crystal; symmetry; theory; remark; energy of mixing ΔE_mix (reference states: W₃Au and Ta₃Au, both in space group Pm-3n) [meV per atom]
Ta₅WAu₂; #115; HSE12; doubtful: it includes the strain energy of another functional's geometry; 3.201